euclase (BeAlSiO5H) by DFT-r2SCAN → bulk modulus 158 GPa; vs lab value: bulk modulus = 159 GPa (euclase, single crystal, isothermal, pressure derivative assumed 4, static compression)
Ni3B (Pnma) by DFT-r2SCAN → bulk modulus 251 GPa